Simulation summary

Q: What does PBEsol on rescaled r2SCAN geometries give for an unsupported 2.9-nm-thick nanosheet with (100) faces, made of copper dialuminide [I4/mcm] (29 atomic planes thick, aluminum outermost on each side, initially 1.09 Å from the aluminum plane beneath)?
A: The g(EF), electronic density of states per atom at the Fermi level is 0.357 states/(eV atom).

Task: estimate the r2SCAN on PBEsol geometries result for randomly placed Si atoms on Zr sites in ZrSi2 [Cmcm] (2.9 per 100 lattice sites, or 9% of the Zr sites) (remark: many defects may have changed form on relaxing).
Answer: g(EF), electronic density of states per atom at the Fermi level 0.17 states/(eV atom)

Task: estimate the PBEsol + non-self-consistent spin-orbit coupling on rescaled r2SCAN geometries result for an unsupported 0.68-nm-thick nanosheet with (110) faces, made of iridium [Fm-3m] (slab of 5 atomic layers, ordered N adlayer (9.5 atoms/nm²) on the top surface).
Answer: N(EF) per atom of the conductor 1.13 states/(eV atom)

Task: estimate the r2SCAN on PBEsol geometries result for a-Al3Ta (liquid-quenched) (remark: a learned potential made the glass).
Answer: total DOS per atom at the Fermi energy 0.41 states/(eV atom) and energy above the I4/mmm crystal 0.306 eV/atom

Q: What does RPBE on rescaled r2SCAN geometries give for a freestanding [001]-oriented nanowire, 1 nm in diameter, of titanium disilicide [Fddd] (a < b < c setting, 48 atoms per wire unit cell, composition Ti16Si32) (remark: partly reconstructed from the ideal cut; functionals differ widely on its moments)?
A: The g(EF), electronic density of states per atom at the Fermi level is 0.498 states/(eV atom).

Task: estimate the LDA on PBEsol geometries result for site-exchange disorder in nickel monosilicide [Pnma] (degree of long-range order η = 0.50, 1 for perfect order, 0 for a random alloy) (remark: the lattice partly rebuilt itself on relaxing; a cell changed shape, which a film might not allow).
Answer: g(EF), electronic density of states per atom at the Fermi level 0.36 states/(eV atom) and energy per atom relative to the perfect crystal 0.204 eV per atom

Task: estimate the LDA on PBEsol geometries result for vacancies created by randomly removing Ta atoms in tantalum(III) nitride [P-6m2] (Ta-site fraction 6%, overall site fraction 2.9/100).
Answer: g(EF), electronic density of states per atom at the Fermi level 0.17 states/(eV atom)

Task: estimate the PBEsol + non-self-consistent spin-orbit coupling on rescaled r2SCAN geometries result for an unsupported 1.09-nm-thick nanosheet with (112) faces, made of niobium monophosphide [I4_1md] (10 atomic planes, top and bottom surfaces differ, upper one terminated by Nb) (remark: functionals differ widely on its moments).
Answer: g(EF), electronic density of states per atom at the Fermi level 0.428 states/(eV atom)

Q: What does r2SCAN on PBEsol geometries give for randomly distributed Ge_Si substitutional defects in nickel disilicide [Fm-3m] (Si-site fraction 18%, overall site fraction 12.1/100)?
A: The g(EF), electronic density of states per atom at the Fermi level is 0.29 states/(eV atom).

Task: estimate the DFT (r2SCAN) result for an unsupported 1.18-nm-thick nanosheet with (111) faces, made of scandium trialuminide [Pm-3m] (slab of 5 atomic layers, ordered H adlayer (3.5 atoms/nm²) on the top surface).
Answer: N(EF) per atom of the conductor 0.358 states/(eV atom)

Q: What does RPBE on rescaled r2SCAN geometries give for a freestanding [111]-oriented nanowire, 0.6 nm in diameter, of molybdenum [Im-3m] (5 atoms per period)?
A: The g(EF), electronic density of states per atom at the Fermi level is 0.877 states/(eV atom).

Task: estimate the DFT (r2SCAN) result for an unsupported 1.85-nm-thick nanosheet with (0001) faces, made of tungsten monocarbide [P-6m2] (atomic layers: 13, termination: W on both faces).
Answer: g(EF), electronic density of states per atom at the Fermi level 0.153 states/(eV atom)